Q: What does rev-vdW-DF2//r2SCAN+rVV10 give for the reaction NH3(g) + CH3* → NH2* + CH4(g) (exchange with a surface group; the molecule's H atom bonds to the surface group's C atom, and the rest of the molecule stays on the surface) at a surface Ga atom on H-passivated In0.25Ga0.75N(0001), except at the reaction site (fractional H surface coverage 0.75, Ga-H at a neighbouring site, slab supercell with 1.11 nm² surface area per side) (remark: not checked against measurements; one random arrangement of the alloy)?
A: The adsorption energy before reaction (negative if bound) is -1.55 eV, the reaction energy (from the separated reactants to the separated products) is -0.37 eV, the reaction energy (from the separated reactants to the adsorbed products, before desorption) is -0.57 eV and the desorption energy of the gaseous product is 0.20 eV.

Q: What does HSE06 on r2SCAN geometries give for an O atom (bonded to 3 In and 1 Zn; 2.65 Å from the defect) at an O vacancy (charge 0; the missing O was bonded to 1 In and 3 Zn; nearest metals In at 1.5 Å, Zn at 1.5 Å, Zn at 2.4 Å, Zn at 2.9 Å and In at 3.5 Å) in amorphous 5:1:6 indium-gallium-zinc oxide (remark: such values missed their lab check; a learned potential made the glass; it may ionize in a larger cell; the sign means little, as η is near 1)?
A: The quadrupole coupling C_Q of ¹⁷O is 1.78 MHz.